DFT results

the reaction PtF2* + H* → PtF* + HF* on Pt(111); RPBE//rev-vdW-DF2 (remark: the path may rise further; only an estimate, as no saddle converged; the top lies below the separated reactants or products); activation energy Ea (reference: reactants adsorbed separately): -0.08 eV
reaction Rh(acac)(cod)* + O* → Rh(CH3C(O)CHC(CH2)O)(cod)* + OH* on Rh(211) precovered with 7.9 O per nm², 1.78 nm² cell, acac: acetylacetonate, cod: 1,5-cyclooctadiene; RPBE//rev-vdW-DF2 (remark: the surface itself rearranges; the layer rearranges into a higher form than its reference, and a lower one may exist; the barrier may be too high, as the path starts above the reactants' lowest state); activation energy Ea (reference: reactants adsorbed separately): 2.46 eV
the reaction Ir(cod)(Cp)* + O* → Ir(Cp)* + cyclo[CH(O)CH2CH2CHCHCH2CH2CH]* on Ir(100), cod: 1,5-cyclooctadiene; rev-vdW-DF2 (remark: this method missed its lab check; the path may rise further; only an estimate, as no saddle converged); activation energy Ea (reference: reactants adsorbed separately): 2.05 eV
the reaction Ni(tmeda)Cl2* + Al(CH3)2Cl* → Ni(tmeda)Cl* + Al(CH3)2Cl2* on Al-terminated NiAl(100), tmeda: tetramethylethylenediamine; rev-vdW-DF2 (remark: this method missed its lab check; the barrier may be far too high, as the path may not begin at the reactant's lowest pose); activation energy Ea (reference: reactants adsorbed separately): 1.42 eV